DFT results

Within SevenNet-l3i5 (machine-learned potential), Hf$_{2}$PdSi$_{2}$ in C2/m is found to have a ΔH$_{f}$ of -0.9 eV per atom.
Within r2SCAN, Pd$_{4}$Mg$_{3}$Al in Im$\bar{3}$m is found to have an average DOS within approximately ±0.4 eV of the Fermi level of 0.372 states/eV per atom and an excess enthalpy over a mechanical mixture of Pm$\bar{3}$m PdAl and Pm$\bar{3}$m PdMg of -16.24 meV per atom.
Within PBEsol, Cu$_{2}$InGaSe$_{4}$ in I$\bar{4}$ is found to have a volume per atom of 24 A^3/atom.
The (010) surface of Sr2ZnGeN in P21/m (9.4 Å film) was studied in r2SCAN, where its mean nearest-neighbor separation equals 2.239 Å, its slab thickness d between the centres of the outermost atoms equals 7.651 Å and its shortest interatomic distance d$_{min}$ equals 1.829 Å.
Within r2SCAN, TiTaNbMo$_{6}$ in Fmm2 is found to have a ΔH$_{f}$ of -0.1 eV per atom.
Substitutional Na on the Al site in purple plague (AuAl$_{2}$) (1 out of 32) was studied in PBEsol (remark: doubtful), where its ΔE$_{sub}$ equals 1.3 eV.
The (101) surface of MoCuAl4 in P4/mmm (13.5 Å film) was studied in PBEsol (remark: doubtful: the cells may differ in a second way, such as a distortion that only some of them made, so their differences needn't come from the stated change), where its average DOS within approximately ±0.2 eV of the Fermi level equals 0.534 states/eV per atom.
Within AM05, Ga4Zn4YLa in No. 65 (remark: doubtful: it includes the strain energy of another functional's geometry) is found to have an excess enthalpy over a mechanical mixture of I4/mmm YZn$_{2}$Ga$_{2}$ and I4/mmm LaZn$_{2}$Ga$_{2}$ of 4.694 meV per atom.
An isolated sheet of aluminum chloride (AlCl3) was studied in HISS, where its ionization potential (IP) equals 9.5 eV.
Within HSE06, PdAu$_{2}$Zn$_{6}$(100) in C2/m (thickness t = 12.5 Å) is found to have a calculated energy gap of 0.0 eV.
Within PBEsol+DMFT, MnIr4Ga3 in I4/mmm is found to have a largest persistent d-electron local moment in the paramagnet of 3.826 μ_B and a largest instantaneous d-shell moment m$_{inst}$ of 3.946 μ_B.
Sn$_{2}$PbCd$_{2}$S$_{5}$ in C2/m was studied in PET-MAD-S 1.6+D3(BJ) (machine-learned potential), where its ΔH$_{f}$ equals -0.7 eV per atom.
A neutral Au vacancy in Hf$_{5}$Fe$_{2}$Au in I4/mcm (simulation box of 32 atoms) was studied in rev-vdW-DF2, where its average DOS within approximately ±0.4 eV of the Fermi level equals 0.899 states/eV per atom.
Within HSE06, BaZrP$_{2}$(11$\bar{2}$0) in R$\bar{3}$m (thickness t = 7.8 Å) is found to have a calculated energy gap of 0.8 eV.
The (10-10) surface of Zr2Si in P-62m (6.3 Å film) was studied in HSE06 (remark: doubtful: it includes the strain energy of another functional's geometry), where its surface energy γ equals 2.2 J/m^2.
Zn6Cd2SeTe7 in Pmm2 was studied in HSE06 (remark: doubtful), where its extinction coefficient at 589 nm equals 0.124 and its extinction coefficient at 193 nm equals 2.093.
Within r²SCAN+D3(BJ), In2Al3GaSe6 in Cm is found to have a harmonic average of the effective mass of holes over crystal directions of 0.956 m₀ and an excess enthalpy over a mechanical mixture of C2/m InGa$_{2}$Se$_{3}$ and C2/m InAl$_{2}$Se$_{3}$ of -10.16 meV per atom.
Zr$_{2}$Ru$_{3}$NiSi$_{3}$ in Amm2 was studied in r2SCAN, where its volume per atom equals 15 A^3/atom.
Within r2SCAN, MoMn$_{2}$B$_{4}$(100) in Immm (thickness t = 7.5 Å) is found to have a calculated energy gap of 0.0 eV.
Co$_{2}$CuAl$_{3}$(110) in P4/mmm (thickness t = 4.0 Å) was studied in r2SCAN, where its electron work function equals 4.7 eV.
The (100) surface of Ba2CdAsBi in Cmc21 (7.1 Å film) was studied in HSE06, where its ionization potential (IP) equals 3.7 eV.
A neutral Sn-on-Ge antisite (site 2 of 2) in SnGe5N8 in I-4 (28-atom cell, from the pure elements) was studied in MACE-MPA-0 (machine-learned potential), where its formation enthalpy equals 0.2 eV.
Within HSE06, a (001) thin film of AuAg$_{4}$ (t$_{film}$ ≈ 10 Å, surface ∥ parent {100}_cubic, outermost Ag → Pd) is found to have a calculated energy gap of 0.0 eV.
Pd$_{5}$AuIn$_{2}$ in I4/mmm was studied in PBEsol (remark: doubtful), where its average DOS within approximately ±0.4 eV of the Fermi level equals 0.529 states/eV per atom.